Simulation summary

| crystal | case | method | remark | lower limit of log10 of the uptake rate on Ru(0001) over that on dried SiO2 (250 °C) | lower limit of log10 of the uptake rate on Ru(0001) over that on dried SiO2 (350 °C) | upper limit of log10 of the uptake rate on Ru(0001) over that on dried SiO2 (250 °C) | upper limit of log10 of the uptake rate on Ru(0001) over that on dried SiO2 (350 °C) |
|---|---|---|---|---|---|---|---|
| bare Ru(0001) versus dried amorphous SiO2, with strained, exposed Si and 1.4 free OH per nm² | initial uptake of tricarbonyl(trimethylenemethane)ruthenium after the inhibitor aniline (100 Pa; a layer with a one-molecule gap in each cell wherever it stays), precursor at 10 Pa | transition-state theory on rev-vdW-DF2//r2SCAN+rVV10 (no better than guessing on published processes) | this method missed its lab check on sticking probabilities; first steps on ideal surfaces, not a film's selectivity; one patch of a glass that a learned potential made; the limits are for a further step that takes 1 s or no time; the slab has a lower form; this approach missed its lab check on selectivity; uptake on Ru(0001) may be too high | 8.2 | 7.7 | 12.0 | 12.9 |